Computed values

CaYNi2 (P4/mmm) by HSE06 → bulk elastic modulus 57 GPa
Sn3GeS8 (P1) by PBEsol → bulk elastic modulus 13 GPa